Calculated properties

| Crystal | Symmetry | Functional | Electron effective mass m* [m_0] |
|---|---|---|---|
| Cs2Cd2SSe2 | C2/m | optB88-vdW | 0.23 |
| Cd2HgSSe2 | Cmc21 | TASK | 0.13 |